{"formula": "O vacancy with added 2 H near the interface of SiO2 on Si(001) (model 3)", "case": "at a depth of 0.4 Å in amorphous SiO2 from interface 1", "xc": "HISS", "remark": "one site in one model; not checked against measurements", "EB (positive = exothermic binding) from 2 atomic H, same charge +2 on both sides of the reaction [eV]": 6.25, "EB (positive = exothermic binding) from 2 atomic H, same charge 0 on both sides of the reaction [eV]": 5.14, "energy gained on binding 2 isolated hydrogen atoms, Fermi level at the VBM of Si [eV]": 5.14, "binding energy relative to 2 free H atoms (positive if bound), Fermi level at mid-gap of Si [eV]": 5.14, "binding energy relative to 2 free H atoms (positive if bound), Fermi level at the CBM of Si [eV]": 5.14}